Simulation summary

When H migration by the interstitial mechanism in TaN [P-62m] (at the highest saddle for diffusion in three dimensions, H next to 1 N, host N displaced off the lattice sites) is calculated with DFT-r2SCAN, the d$_{min}$(H-N) is 1.04 Å, the H–vacancy distance (vacancy on the nearest ideal N site) is 0.88 Å and the H hop length is 3.54 Å.